First-principles data

optB88-vdW//rev-vdW-DF2 gives CH3CH2CH2CH3(a) → CH3CH2CH2CH2(a) + H(a) on the Ru(10-11) facet (remark: the same calculation in rev-vdW-DF2 missed its lab check) an activation barrier relative to the adsorbed reactant of 0.62 eV and a TS energy vs. gas-phase reactant of -0.04 eV.